Simulation summary

According to rev-vdW-DF2//r2SCAN+rVV10, Mo(CO)6 adsorbed on a full inhibitor layer of octylphosphonic acid (bound by OctPO3H2 → PC8H18O3* + ½ H2; 5.0 per nm²) on bare TiN(100) (1.78 nm² cell) (remark: not checked against measurements; its electronic state is in doubt) has a molecular adsorption energy (negative if bound) of -0.32 eV.
According to optB88-vdW//r2SCAN+rVV10, tetrakis(dimethylamido)hafnium adsorbed on a full inhibitor layer of pinacolborane (bound by HBpin → BC6H12O2* + ½ H2; 2.7 per nm²), less one molecule per cell, on bare (110) face of tungsten (in-plane cell area 1.48 nm²) (remark: not checked against measurements) has a molecular adsorption energy (negative if bound) of -1.37 eV.
At the HSE06-D3(BJ)//r2SCAN+rVV10 level, MoCl5 adsorbed on a full inhibitor layer of (dimethylamino)dimethyl(octyl)silane (bound by SiMe2(nOct)(NMe2) + H* → SiC10H23* + C2H7N; 2.8 per nm²), less one molecule per cell, on amorphous SiO2 with 4.1 OH per nm² (1.45 nm² cell) (remark: not checked against measurements; a better pose may have been missed; one patch of a glass that a learned potential made; the reference layer relaxed to a lower form; the slab has a lower form) shows a molecular adsorption energy (negative if bound) of -0.75 eV.
According to HSE06-D3(BJ)//r2SCAN+rVV10, HfCl4 adsorbed on a full inhibitor layer of (3-aminopropyl)triethoxysilane (bound by APTES → SiC9H22NO3* + H*; 1.7 per nm²), less one molecule per cell, on amorphous Si3N4 with 4.3 NH2 and 4.3 NH per nm² (1.16 nm² cell) (remark: not checked against measurements; one patch of a glass that a learned potential made; the slab has a lower form) has a molecular adsorption energy (negative if bound) of -2.65 eV.
According to r2SCAN+rVV10, Co(CO)3(NO) adsorbed on a full inhibitor layer of (dimethylamino)trimethylsilane (bound by SiMe3(NMe2) → SiC5H14N* + ½ H2; 1.9 per nm²) on bare Ru(0001) (1.57 nm² cell) (remark: not checked against measurements; it binds more strongly between the inhibitors) has a molecular adsorption energy (negative if bound) of -0.41 eV.
According to optB88-vdW//r2SCAN+rVV10, bis(ethylcyclopentadienyl)ruthenium adsorbed on a full inhibitor layer of p-toluidine (bound by toluidine → C7H8N* + ½ H2; 4.0 per nm²), less one molecule per cell, on bare (111) face of copper (in-plane cell area 1.48 nm²) (remark: not checked against measurements) has a molecular adsorption energy (negative if bound) of -1.02 eV.
According to HSE06-D3(BJ)//r2SCAN+rVV10, tetrakis(dimethylamido)hafnium adsorbed on a full inhibitor layer of benzoic acid (bound by PhCOOH + OH* → C7H5O2* + H2O; 5.0 per nm²), less one molecule per cell, on amorphous HfO2 with 6.7 OH/nm² (in-plane cell area 1.19 nm²) (remark: not checked against measurements; one patch of a glass that a learned potential made) has a molecular adsorption energy (negative if bound) of -0.80 eV.
According to r2SCAN+rVV10, bis(ethylcyclopentadienyl)ruthenium adsorbed on bare (111) face of rhodium (in-plane cell area 0.99 nm²) (remark: crowded by its periodic images; r2SCAN+rVV10's magnetism here may be an artefact; the adsorbed molecule has a nearly broken bond) has a molecular adsorption energy (negative if bound) of -2.64 eV.